{"compound": "non-crystalline In–Ga–Zn oxide with [In]:[Ga]:[Zn] = 10:1:1", "system": "O atom (bonded to 2 In, 1 Ga and 1 Zn; 2.52 Å from the defect) at an O vacancy holding two H (charge 0; as two H on metals; the missing O was bonded to 2 In and 1 Ga; nearest metals In at 1.8 Å, In at 2.1 Å, Ga at 2.9 Å, In at 3.2 Å and In at 3.5 Å)", "method": "LAK on r2SCAN geometries", "remark": "such values missed their lab check; a learned potential made the glass", "C_Q (e²qQ/h) of ¹⁷O [MHz]": 2.85}
{"compound": "amorphous In-Ga-Zn oxide (In:Ga:Zn = 1:2:1)", "system": "O atom (bonded to 1 In and 2 Ga at 1.84 to 2.18 Å), defect-free, quenched sample 7", "method": "r2SCAN with semicore states", "remark": "such values missed their lab check; a learned potential made the glass", "C_Q (e²qQ/h) of ¹⁷O [MHz]": 4.78}
{"compound": "non-crystalline In–Ga–Zn oxide with [In]:[Ga]:[Zn] = 2:3:1", "system": "O atom (bonded to 2 In and 1 Ga; 2.88 Å from the defect) at an O vacancy holding two H (charge 0; as two H on metals; the missing O was bonded to 1 In and 2 Ga; nearest metals Ga at 2.0 Å, In at 2.1 Å, Ga at 2.5 Å, In at 3.0 Å and Ga at 3.4 Å)", "method": "DFT-r2SCAN", "remark": "such values missed their lab check; a learned potential made the glass", "C_Q (e²qQ/h) of ¹⁷O [MHz]": 5.12, "quadrupole asymmetry parameter η": 0.65}
{"compound": "non-crystalline In–Ga–Zn oxide with [In]:[Ga]:[Zn] = 2:1:3", "system": "O atom (bonded to 1 In and 3 Zn at 1.96 to 2.19 Å), defect-free, quenched sample 5", "method": "r2SCAN with semicore states", "remark": "such values missed their lab check; a learned potential made the glass", "C_Q (e²qQ/h) of ¹⁷O [MHz]": -2.36}
{"compound": "non-crystalline In–Ga–Zn oxide with [In]:[Ga]:[Zn] = 1:4:1", "system": "O atom (bonded to 3 Ga at 1.88 to 1.94 Å), defect-free, quenched sample 6", "method": "r2SCAN with semicore states", "remark": "such values missed their lab check; a learned potential made the glass", "C_Q (e²qQ/h) of ¹⁷O [MHz]": 4.71}
{"compound": "amorphous In-Ga-Zn oxide (In:Ga:Zn = 3:2:1)", "system": "O atom (bonded to 3 In and 1 Ga; 3.65 Å from the defect) at an O vacancy (charge +2; the missing O was bonded to 4 In; nearest metals In at 2.3 Å, In at 2.4 Å, In at 2.6 Å, In at 2.7 Å and Ga at 3.3 Å)", "method": "DFT-r2SCAN", "remark": "such values missed their lab check; a learned potential made the glass; the structure isn't a minimum in HSE06", "C_Q (e²qQ/h) of ¹⁷O [MHz]": -2.80, "quadrupole asymmetry parameter η": 0.83}
{"compound": "amorphous In-Ga-O with In:Ga = 1:5", "system": "O atom (bonded to 1 In and 3 Ga; to 1 In and 2 Ga without the defect; 3.66 Å from the defect) at an O vacancy holding one H (charge +1; as H on metal; the missing O was bonded to 4 Ga; nearest metals Ga at 1.9 Å, Ga at 2.2 Å, Ga at 2.3 Å, Ga at 2.5 Å and Ga at 3.3 Å)", "method": "LAK on r2SCAN geometries", "remark": "such values missed their lab check; a learned potential made the glass; the sign means little, as η is near 1", "C_Q (e²qQ/h) of ¹⁷O [MHz]": -1.50}
{"compound": "amorphous Ga-Zn oxide (Ga:Zn = 5:1)", "system": "O atom (bonded to 3 Ga; 2.65 Å from the defect) at an O vacancy holding one H (charge +1; as H on metal; the missing O was bonded to 3 Ga and 1 Zn; nearest metals Ga at 1.7 Å, Ga at 2.1 Å, Ga at 2.3 Å, Zn at 2.8 Å and Ga at 3.5 Å)", "method": "LAK on r2SCAN geometries", "remark": "such values missed their lab check; a learned potential made the glass", "C_Q (e²qQ/h) of ¹⁷O [MHz]": 5.50}
{"compound": "amorphous In-Zn oxide (In:Zn = 1:5)", "system": "O atom (bonded to 2 In and 2 Zn; 2.94 Å from the defect) at interstitial H (charge -1; as a hydroxyl; nearest metals Zn at 2.3 Å, Zn at 2.3 Å, Zn at 2.6 Å, In at 2.6 Å and In at 2.6 Å)", "method": "DFT-r2SCAN", "remark": "such values missed their lab check; a learned potential made the glass; metals trap two of the electrons, and in HSE06 such forms are almost never as stable as charge +1", "C_Q (e²qQ/h) of ¹⁷O [MHz]": 3.25, "quadrupole asymmetry parameter η": 0.28}
{"compound": "amorphous phase of InGaZnO₄ (3 K/ps quench)", "system": "O atom (bonded to 1 In, 1 Ga and 2 Zn; 3.80 Å from the defect) at an O vacancy (charge +2; the missing O was bonded to 2 In and 1 Ga; nearest metals Ga at 2.3 Å, In at 2.5 Å, Zn at 2.6 Å, In at 2.9 Å and Zn at 3.2 Å)", "method": "HSE06 on r2SCAN geometries", "remark": "such values missed their lab check; a learned potential made the glass; includes a lasting rearrangement of the glass", "C_Q (e²qQ/h) of ¹⁷O [MHz]": -3.33}
{"compound": "amorphous In-Zn-O with In:Zn = 1:2", "system": "O atom (bonded to 2 In and 2 Zn at 1.99 to 2.26 Å), defect-free, quenched sample 5", "method": "r2SCAN with semicore states", "remark": "such values missed their lab check; a learned potential made the glass", "C_Q (e²qQ/h) of ¹⁷O [MHz]": -1.55}
{"compound": "amorphous Ga-Zn-O with Ga:Zn = 1:1", "system": "O atom (bonded to 2 Ga and 2 Zn at 1.89 to 2.14 Å), defect-free, quenched sample 7", "method": "LAK on r2SCAN geometries", "remark": "such values missed their lab check; a learned potential made the glass", "C_Q (e²qQ/h) of ¹⁷O [MHz]": -3.28}